LAK on r2SCAN geometries run on a-InGaZnO₄ at a low density of 5.53 g/cm³, O atom (bonded to 2 In and 2 Zn at 1.97 to 2.41 Å), pristine, quenched model 7 (remark: such values missed their lab check; a learned potential made the glass) finished: ¹⁷O quadrupolar coupling constant C_Q = -1.46 MHz
DFT-r2SCAN run on amorphous oxide with a metal composition of In:Ga:Zn = 2:1:1, O atom (neighbours Zn at 1.95 Å (which has 4 O), In at 2.03 Å (6 O), In at 2.06 Å (5 O); 2.58 Å from the defect) at interstitial H (charge -1; as H on metal; nearest metals Ga at 1.6 Å, In at 2.1 Å, Ga at 2.9 Å, Ga at 3.3 Å and Ga at 3.7 Å) (remark: such values missed their lab check; a learned potential made the glass; usually not the lowest form at this charge; includes a lasting rearrangement of the glass) finished: ¹⁷O quadrupolar coupling constant C_Q = 5.25 MHz, EFG asymmetry parameter η = 0.47
r2SCAN with semicore states run on amorphous oxide with a metal composition of In:Ga:Zn = 1:1:2, O atom (bonded to 2 In and 1 Ga at 1.84 to 2.09 Å), pristine, quenched model 1 (remark: such values missed their lab check; a learned potential made the glass) finished: ¹⁷O quadrupolar coupling constant C_Q = 4.93 MHz
LAK on r2SCAN geometries run on amorphous Ga-Zn oxide (Ga:Zn = 1:2), O atom (bonded to 4 Zn; 3.73 Å from the defect) at an O vacancy holding one H (charge -1; as H on metal; the missing O was bonded to 2 Ga and 1 Zn; nearest metals Zn at 1.6 Å, Ga at 1.8 Å, Zn at 3.0 Å, Ga at 3.2 Å and Zn at 3.3 Å) (remark: such values missed their lab check; a learned potential made the glass; metals trap two of the electrons, and in HSE06 such forms are almost never as stable as charge +1) finished: ¹⁷O quadrupolar coupling constant C_Q = -1.71 MHz